Formula; Functional; Remark; Upper bound on log10(k∞/s⁻¹) at 400 °C
gas-phase reaction WCl5(AsH3) → WCl5 + AsH3; a collision-limit estimate on ωB97M-V//PBE0-D3(BJ); "not checked against measurements; spin-orbit coupling is treated only roughly; at the collision or kT/h limit"; 13.1